First-principles data

Sb3S2 (I4/mmm) was studied in rVV10, where its formation energy per atom equals 0.08 eV atom⁻¹.
Within HSE06+D3(BJ), Ti₃TaSe₆Te₂ (P6̄m2) (same cell size and shape as TaMo₃Se₆Te₂) is found to have an electronic DOS in a window of about ±0.4 eV centered on the Fermi energy of 0.348 states/eV per atom.
Ag4SeS (R-3m) was studied in r²SCAN, where its calculated E_g equals 0.00 eV.
Within PBEsol, AgScBa₂O₄ (P4/mmm) is found to have a static dielectric constant κ of 20.6.
Pd9NiAg2 (P4/mmm) (-2% biaxial strain in the (001) plane) was studied in TM (remark: doubtful: the k-mesh, or the interpolation on it, may be too coarse), where its maximum spin magnetic moment on a single atom equals 0.926 μ_B.
TiRhAgSn (F-43m) was studied in PET-MAD-S 1.6 (machine-learned potential), where its formation energy per atom equals -0.33 eV atom⁻¹.
Zr₃As₄ (I4̄3d) was studied in MS0, where its electronic DOS in a window of about ±0.4 eV centered on the Fermi energy equals 0.223 states/eV per atom.
MgGaInSe₄ (R3m) was studied in PBEsol, where its mean atomic volume equals 25.3 Å3/atom.
Within rVV10, C3H3BrN2O3 (P21/m) (+1% biaxial strain in the (001) plane) (remark: doubtful) is found to have a harmonic mean of the directional hole effective masses of 2.984 m0.
Within revTPSS, ZnGeO₃ ilmenite is found to have a calculated E_g of 2.55 eV.
Within v2-sregTM, Ca₂N₂Br (C2/c) (under biaxial strain of -0.5% in the (010) plane) (remark: doubtful: the average over energy may be far from the value at the Fermi level itself, and can even change the other way) is found to have an electronic DOS in a window of about ±0.2 eV centered on the Fermi energy of 0.386 states/eV per atom.
Ru₂W₃ (R3̄m) was studied in MS-B86bl, where its electronic DOS in a window of about ±0.2 eV centered on the Fermi energy equals 0.694 states/eV per atom.
Within r²SCAN, CuSr₂F₈ (C2/m) (same cell size and shape as Ca₂CuF₈) is found to have a mean distance to the closest neighbouring atom of 1.978 angstrom and an average of the 8 shortest interatomic distances from the Sr site of 2.378 angstrom.
PtLiRbF₆ (P312) was studied in SevenNet-0 (machine-learned potential), where its K_0 equals 26 GPa.
Al₂In₂BP₅ (Cm) (under biaxial strain of -2.4% in the (010) plane) was studied in PBEsol, where its E_strain equals 13.38 meV per atom and its mean in-plane normal stress in the tension-positive convention equals -4.408 GPa.
B4NP2Sb (Pmm2) was studied in v2-sregTM, where its electronic DOS in a window of about ±0.2 eV centered on the Fermi energy equals 0.050 states/eV per atom.
AlSe₂ (P6₃/mmc) was studied in r2SCAN+D3(BJ), where its mass density equals 4.874 g/cm³, its mean distance to the closest neighbouring atom equals 2.563 angstrom, its a-axis length equals 3.622 angstrom, its unit cell dimension c equals 11.09 angstrom and its shortest Al nearest-neighbor distance equals 2.563 angstrom.
ZnIn2CdF6 (P4/mmm) (at 3 GPa) was studied in HSE06, where its calculated minimum vertical band gap equals 3.899 eV.
Au₅Fe₂Si (Pbam) was studied in HSE06 (remark: not the ground state; doubtful: it includes the strain energy of another functional's geometry), where its formation energy per atom equals 0.05 eV atom⁻¹.
ZnAgGd₂ (P4/mmm) (under biaxial strain of +1% in the (001) plane) was studied in HSE06, where its magnetic moment per atom equals 3.82 μ_B/atom.
Within r²SCAN, Ta₆ZrC₇ (C2/m) (under biaxial strain of +1% in the (001) plane) is found to have a mean atomic volume of 11.5 Å3/atom.
Within MS2, Pb₄Po₃Te (Pm3̄m) is found to have a calculated minimum vertical band gap of 0.160 eV.
Within HSE06, Sr4Pd8Bi3Sb (Fmm2) (-1.5% biaxial strain in the (010) plane) is found to have a mean atomic volume of 24.2 Å3/atom.
Within TM, CH4N2Te (P4/nmm) is found to have a calculated E_g of 2.95 eV.
CTe₂ (P4₂/mnm) was studied in GLLB-SC, where its calculated E_g equals 1.65 eV.
Within PBEsol, γ-Sn₂Bi₂O₇ (uniaxial strain ∥ [110]: +1%) is found to have a photon energy at which the absorption coefficient reaches 10 μm⁻¹ of 3.453 eV, an optical reflectance for 589 nm light of 20.55 %, a real refractive index (589 nm) of 2.659, a k at 589 nm of 0.000, a real refractive index (193 nm) of 1.633 and a k at 193 nm of 1.883.
Sr2AgO2I (R-3m) was studied in SevenNet-l3i5+D3(BJ) (machine-learned potential), where its G_H equals 16.89 GPa, its polycrystalline Young's modulus (Hill) equals 45.72 GPa, its elastic constant C11 equals 80.69 GPa, its elastic constant C12 equals 41.91 GPa, its elastic constant C13 equals 32.67 GPa and its elastic constant C33 equals 93.35 GPa.
Within r²SCAN, CaGe₂P₂ (R3̄m) (+1.6% biaxial strain in (0001), no Poisson relaxation) is found to have an electronic DOS in a window of about ±0.2 eV centered on the Fermi energy of 0.058 states/eV per atom, an E_strain of 5.259 meV per atom and a mean in-plane normal stress in the tension-positive convention of 2.633 GPa.
Within SevenNet-0 (machine-learned potential), ScCuTe₂ (I4̄2d) is found to have a lowest zone-centre optic mode frequency (negative when imaginary) of 40.16 cm-1.
Cu₇Co₂ (P3̄1m) was studied in PBEsol, where its electronic DOS in a window of about ±0.2 eV centered on the Fermi energy equals 0.552 states/eV per atom, its spin polarisation of the electronic states near the Fermi level equals -36.02 %, its G_H equals 70.62 GPa, its polycrystalline Young's modulus (Hill) equals 187.6 GPa, its elastic constant C11 equals 312.7 GPa and its elastic constant C12 equals 137.5 GPa.
SnHf₂S₄Se₂ (P3m1) (at 2 GPa) was studied in HSE06+D3, where its calculated E_g equals 1.23 eV.
Within r²SCAN, trirutile-type Ta₂MgO₆ (uniaxial strain ∥ [110]: -1.5%) is found to have a harmonic mean of the directional hole effective masses of 1.887 m0, an E_strain of 3.088 meV per atom and a stress along the uniaxial loading direction (positive for tension) of -5.845 GPa.